Simulation summary

TiNb$_4$Te$_2$Se$_6$ (space group P6$_3$/mmc, hexagonal) was studied in r2SCAN, where its bulk elastic modulus equals 69 GPa. Be$_3$AlCrVO$_8$ (space group P2$_1$/m, monoclinic) was studied in r²SCAN+U, where its bulk elastic modulus equals 221 GPa. Within r²SCAN+U, Zn$_7$Fe$_{22}$O$_{40}$ (space group Cm, monoclinic) is found to have a bulk elastic modulus of 179 GPa. Within r²SCAN+U, CsFeBP3O11 (space group Pnma) is found to have a bulk elastic modulus of 90 GPa. Within r2SCAN, NaMnO$_2$ (sodium manganese dioxide) (space group C2/c, monoclinic) is found to have a bulk elastic modulus of 117 GPa. Within r2SCAN, Zr$_2$WCrB$_2$N$_2$ (space group Amm2, orthorhombic) is found to have a bulk elastic modulus of 274 GPa. In experiments on AlP (F-43m), the bulk modulus is 95 GPa. Within r²SCAN+rVV10, NiAs-type aluminum phosphide (space group P6$_3$/mmc, hexagonal) is found to have a bulk elastic modulus of 115 GPa. In experiments on FeS2 (Pa-3), the bulk modulus is 142.7 GPa (pyrite, single crystal, 298 K, adiabatic). cubic iron disulfide was studied in r2SCAN, where its bulk elastic modulus equals 155 GPa. Within r2SCAN, Ti$_6$MnSn$_2$ (space group P-62m, hexagonal) is found to have a bulk elastic modulus of 112 GPa. Within r²SCAN+U, Ti5O8 (space group Cmcm) is found to have a bulk elastic modulus of 144 GPa. Within r²SCAN+U, BaFe$_8$In$_4$V$_2$O$_{24}$ (space group P-3m1, trigonal) is found to have a bulk elastic modulus of 158 GPa. Mn3Rh4O11H (space group P-6m2) was studied in r2SCAN, where its bulk elastic modulus equals 224 GPa.